Simulation summary

PuNi3-type PrNi₃ by DFT (r2SCAN) => shortest Ni–Ni bond length 2.43 Å, closest Pr–Ni contact distance 2.90 Å
Zn₃TeO₆ [No. 15] by DFT (r2SCAN) => closest Zn–O contact distance 1.89 Å, closest Te–O contact distance 1.91 Å
Ta₂TeSe₂ [No. 12] by r2SCAN+rVV10 => closest Ta–Se contact distance 2.56 Å, closest Ta–Te contact distance 2.80 Å
LaNiSi₃ [No. 65] by DFT (r2SCAN) => closest Ni–Si contact distance 2.30 Å, closest La–Si contact distance 3.08 Å
Zr₂TiNi₄As₄ [No. 6] by DFT (r2SCAN) => closest Ni–As contact distance 2.35 Å, closest Zr–As contact distance 2.60 Å, closest Ti–As contact distance 2.66 Å
CoGeAs [P21/c] by DFT (r2SCAN) => closest Co–As contact distance 2.33 Å, closest Co–Ge contact distance 2.39 Å
C20H22Ag2F12O4S4 [P-1] by r2SCAN+rVV10 => closest H–C contact distance 1.08 Å, closest C–O contact distance 1.25 Å, closest C–F contact distance 1.34 Å, closest C–S contact distance 1.82 Å, closest Ag–O contact distance 2.35 Å
Cs₂GaVCl₆ [No. 225] by r2SCAN+U+rVV10 => closest V–Cl contact distance 2.40 Å, closest Ga–Cl contact distance 2.82 Å, closest Cs–Cl contact distance 3.70 Å
Sr2Zn3Ge [Pmm2] by DFT (r2SCAN) => closest Zn–Ge contact distance 2.50 Å, shortest Zn–Zn bond length 2.55 Å, closest Sr–Zn contact distance 3.35 Å
Ba2Sr2Pt3 [C2/m] by DFT (r2SCAN) => closest Sr–Pt contact distance 3.01 Å, closest Ba–Pt contact distance 3.24 Å
Y₄ZnGa₃ [No. 123] by DFT (r2SCAN) => closest Y–Ga contact distance 3.08 Å, closest Y–Zn contact distance 3.08 Å
Cs₃AcF₇ [No. 8] by DFT (r2SCAN) => shortest F–F bond length 2.35 Å, closest Ac–F contact distance 2.40 Å, closest Cs–F contact distance 2.88 Å
CrNi₁₅Cu₄ [No. 123] by DFT (r2SCAN) => closest Ni–Cu contact distance 2.47 Å, shortest Ni–Ni bond length 2.47 Å, closest Cr–Ni contact distance 2.48 Å
ZrTiMn [No. 74] by DFT (r2SCAN) => closest Ti–Mn contact distance 2.68 Å, closest Zr–Mn contact distance 3.11 Å
Na2LiIrH6 [P-3m1] by DFT (r2SCAN) => closest Ir–H contact distance 1.67 Å, closest Li–H contact distance 2.02 Å, closest Na–H contact distance 2.38 Å
YVW₂O₈ [No. 13] by r2SCAN+U => closest W–O contact distance 1.85 Å, closest V–O contact distance 1.94 Å, closest Y–O contact distance 2.16 Å